Computed values

RhNi₃ in I4/mmm, no. 139 by DFT (r2SCAN) -> cell volume per atom 11.5 Å³/atom
AlInN2 in P-4m2, +2% uniaxial strain along [100] by SOGGA11 -> cell volume per atom 12.9 Å³/atom